Calculated properties

## TbNi4Au [No. 216], (1 1 0) surface, terminated by 2 Ni, with TbNi2Au beneath
r2SCAN results
work function Φ: 4.14 eV

## Zn2Si2AsP3 [No. 5], point defect V_Si
HSE06 results
E(2-/3-) - E_VBM: 1.73 eV
E_CBM - E(2-/3-): 0.17 eV
E(3-/4-) - E_VBM: 1.88 eV
E_CBM - E(3-/4-): 0.02 eV